With r2SCAN ΔSCF on r2SCAN+rVV10 geometries, we obtain for a surface Zn atom (bonded to 3 O, and to Cl of the adsorbate; 1.7 Å below the adsorbate-free surface's top heavy atom) beside reacted SiCl4 (split into Cl3Si (on O and Zn) and Cl (on Ga)) on clean amorphous InGaZnO<sub>4</sub> (coverage 0.86 per nm²) (remark: its lab check passed, but had no case like this; one small patch, and a learned potential made the glass; its calibration, in a metal, may not carry over; other products may be lower) an E<sub>B</sub>(Zn 2p3/2) (adsorbate-free surface E<sub>vac</sub> = 0, calibrated to one experimental line) of 1027.64 eV.
Calculations on a surface Zn atom (bonded to 3 O; 1.6 Å below the adsorbate-free surface's top heavy atom; one of 2 alike) beside intact adsorbed aniline on hydroxylated wz-ZnO(0001) (5.6 μ-OH nm⁻²) (coverage 0.92 per nm²) with HSE06 ΔSCF on r2SCAN+rVV10 geometries (remark: the slab has an unscreened polarization field; the slab's own field lowers the top's lines by roughly 0.2 eV against the substrate's; its calibration, in a metal, may not carry over; a bond of the surface opens) yield an E<sub>B</sub>(Zn 2p3/2) (adsorbate-free surface E<sub>vac</sub> = 0, calibrated to one experimental line) of 1024.86 eV.